atomic Si adsorbed on Ni/Si-terminated NiSi(111) precovered with 7.8 O per nm², cell cross-section 1.16 nm^2 by RPBE//rev-vdW-DF2 (remark: the same calculation in rev-vdW-DF2 missed its lab check on clean surfaces; the surface itself rearranges; the layer rearranges into a lower form than its reference; the layer has a lower arrangement that the search missed; the search may have missed a lower arrangement of the layer) → formation energy relative to SiH4(g) and H2(g) -0.66 eV, ΔE_ads relative to the clean surface (positive = weaker adsorption) -0.18 eV